formula	theory	remark	result	experiment
Pm-3m LaPb3 (100)/I4_1/a BaWO4 (001) Schottky contact	r2SCAN+rVV10 with HSE06 band edges	this method failed a lab check: a barrier's change between two metals on one substrate	n-type Schottky barrier 0.72 eV; p-type Schottky barrier 5.49 eV	-
Fm-3m Pb (100)/R-3c IrF3 (10-11) Schottky contact	r2SCAN+rVV10 with HSE06 band edges	this method failed a lab check: a barrier's change between two metals on one substrate	n-type Schottky barrier 2.02 eV; p-type Schottky barrier 1.21 eV	-
Si (001)–Pd3B interface	r2SCAN with HSE06 band edges	this method failed its lab check	n-type Schottky barrier 0.53 eV; p-type Schottky barrier 0.59 eV	-
P6_3/mmc PdTe (10-10)/P-4m2 AlInAs2 (112) [zincblende (110)] Schottky contact	r2SCAN+rVV10 with HSE06 band edges	this method failed a lab check: a barrier's change between two metals on one substrate	n-type Schottky barrier 0.89 eV; p-type Schottky barrier 0.51 eV	-
GaN (0001)–Hf2Ga3 interface	r2SCAN with HSE06 band edges	this method failed its lab check	n-type Schottky barrier -0.12 eV; p-type Schottky barrier 3.27 eV	-
Fm-3m Co (111)/R-3m BaGeF6 (11-20) Schottky contact	r2SCAN+rVV10 with HSE06 band edges	this method failed a lab check: a barrier's change between two metals on one substrate	n-type Schottky barrier 2.54 eV; p-type Schottky barrier 6.01 eV	-
Ge (001)–V3Ge interface	r2SCAN with HSE06 band edges	-	n-type Schottky barrier 0.58 eV; p-type Schottky barrier 0.07 eV	-
P-3m1 Sb2Te (0001)/Pnma Sr3GeO (010) Schottky contact	r2SCAN+rVV10 with HSE06 band edges	this method failed a lab check: a barrier's change between two metals on one substrate	n-type Schottky barrier 0.82 eV; p-type Schottky barrier -0.16 eV	-
I4/mcm Fe2B (101)/Fm-3m NaBr (100) Schottky contact	r2SCAN+rVV10 with HSE06 band edges	this method failed a lab check: a barrier's change between two metals on one substrate	n-type Schottky barrier 1.68 eV; p-type Schottky barrier 3.66 eV	-
Si (001)–BaSi interface, with Sb segregated at the interface	r2SCAN with HSE06 band edges	this method failed its lab check	n-type Schottky barrier 0.43 eV; p-type Schottky barrier 0.69 eV	-
AlGaSb2 (110)–Bi interface	r2SCAN with HSE06 band edges	this method failed a lab check: a barrier's change between two contacts on one III–V crystal; this method failed a lab check: a barrier's change between two nitrides or other such compounds on Si or Ge	n-type Schottky barrier 0.76 eV; p-type Schottky barrier 0.09 eV	-
Fm-3m Ir (111)/P4_2/nmc HfO2 (101) Schottky contact	r2SCAN+rVV10 with HSE06 band edges	this method failed a lab check: a barrier's change between two metals on one substrate	n-type Schottky barrier 3.08 eV; p-type Schottky barrier 3.23 eV	-
P63/mmc AuSn(0001) on P-3m1 Ge2Sb2Te5(0001)	r2SCAN+rVV10 with HSE06 band edges	this method failed a lab check: a barrier's change between two metals on one substrate	n-type Schottky barrier 0.08 eV; p-type Schottky barrier 0.25 eV	-
In (101) deposited on bixbyite-type In2O3 (110)	r2SCAN+rVV10 with HSE06 band edges	-	n-type Schottky barrier -0.23 eV	-
Fm-3m NbC (100)/P-3m1 AgScSe2 (10-10) Schottky contact	r2SCAN+rVV10 with HSE06 band edges	this method failed a lab check: a barrier's change between two metals on one substrate	n-type Schottky barrier 0.92 eV; p-type Schottky barrier 0.43 eV	-
AlGaAs2 (001)–NbNi3 interface	r2SCAN with HSE06 band edges	this method failed its lab check	n-type Schottky barrier 1.07 eV; p-type Schottky barrier 0.67 eV	-
Fd-3m YIr2 (100)/Pcca BiGaO3 (001) Schottky contact	r2SCAN+rVV10 with HSE06 band edges	this method failed a lab check: a barrier's change between two metals on one substrate	n-type Schottky barrier 0.41 eV; p-type Schottky barrier 2.53 eV	-
Sn (100) deposited on tetragonal zirconia-type ZrO2 (001)	r2SCAN+rVV10 with HSE06 band edges	-	n-type Schottky barrier 1.26 eV	-
P6_3/mmc Ti3Al (0001)/Pnna SnWO4 (010) Schottky contact	r2SCAN+rVV10 with HSE06 band edges	this method failed a lab check: a barrier's change between two metals on one substrate	n-type Schottky barrier -0.01 eV; p-type Schottky barrier 1.79 eV	-
P-3m1 PtSe2 (0001)/R-3m RbErS2 (10-14) Schottky contact	r2SCAN+rVV10 with HSE06 band edges	this method failed a lab check: a barrier's change between two metals on one substrate; 4f levels left out	n-type Schottky barrier 2.32 eV; p-type Schottky barrier 0.84 eV	-
Pnma PtSi (101)/P-3m1 Ge2As2Te5 (0001) Schottky contact	r2SCAN+rVV10 with HSE06 band edges	this method failed a lab check: a barrier's change between two metals on one substrate	n-type Schottky barrier 0.06 eV; p-type Schottky barrier 0.40 eV	-
ZrNi2Si2 on Si(001)	r2SCAN with HSE06 band edges	this method failed its lab check	n-type Schottky barrier 0.40 eV; p-type Schottky barrier 0.72 eV	-
GaN (0001)–NbCo2Ga interface	r2SCAN with HSE06 band edges	this method failed its lab check	n-type Schottky barrier 0.77 eV; p-type Schottky barrier 2.38 eV	-
4H-SiC covered by amorphous Al0.5Hf0.5O1.07N0.46	r2SCAN with hybrid band edges	a learned potential made the glass; this method failed a lab check: barrier for electrons	conduction band offset ΔEc (positive if lower in 4H-SiC) 0.651 eV	-
amorphous ErYO3 on GaN	r2SCAN with hybrid band edges	a learned potential made the glass; this method failed a lab check: barrier for electrons; 4f levels left out	conduction band offset ΔEc (positive if lower in GaN) 1.247 eV	-
Ru (10-10)/1L-PtSe2 contact	r2SCAN+rVV10 with HSE06 band edges	the sheet didn't stay whole; this method failed a lab check: a barrier's change between two contacts, against spectra	n-type Schottky barrier 1.261 eV; p-type Schottky barrier 0.48 eV	-
Im-3m W (111)/R-3m SnSb2Te4 (0001) Schottky contact	r2SCAN+rVV10 with HSE06 band edges	this method failed a lab check: a barrier's change between two metals on one substrate	n-type Schottky barrier -0.34 eV; p-type Schottky barrier 0.56 eV	-
H-terminated diamond (111)–SnP3 interface	r2SCAN with HSE06 band edges	this method failed its lab check	n-type Schottky barrier 4.82 eV; p-type Schottky barrier 0.48 eV	-
Na on Si(001)	r2SCAN with HSE06 band edges	-	n-type Schottky barrier 0.74 eV; p-type Schottky barrier 0.38 eV	Na on Si: Schottky barrier for electrons 0.43 eV (300 K, n-type)
CoSi2 (110)/1L-PtSe2 contact	r2SCAN+rVV10 with HSE06 band edges	this method failed a lab check: a barrier's change between two contacts, against spectra	n-type Schottky barrier 0.954 eV; p-type Schottky barrier 0.787 eV	-
H-terminated diamond (111)–NiSi interface	r2SCAN with HSE06 band edges	this method failed its lab check	n-type Schottky barrier 4.77 eV; p-type Schottky barrier 0.52 eV	-
Hf (0001) deposited on SrO (001)	r2SCAN+rVV10 with HSE06 band edges	-	n-type Schottky barrier 0.56 eV	-